DFT results

Task: estimate the VASP (PBE) and PyCCE result for 3C-SiC:NV⁻ (1.1% C-13, 4.7% Si-29) with one back Sn.
Answer: a_iso(¹³C) at C1 60.1 MHz, expected number of nuclear memories per defect 0.480, T2* 2.09 µs and spin coherence time T2 1.39 ms

Task: estimate the r2SCAN+rVV10 result for Na2SnS2 in Pnma.
Answer: volume per atom 23.9 A^3/atom

Q: What does golden rule with model ε(q) on k·p from HSE with spin-orbit coupling, exact exchange interpolated by composition give for +2%-strained GaIn3As4?
A: The log₁₀ C_hhe (direct) is -27.61 cm⁶/s.

Q: What does DFT-PBEsol give for hexagonal Be4WO7 in P63mc, hexagonal?
A: The crystallographic density Dx is 5.04 g/cm^3.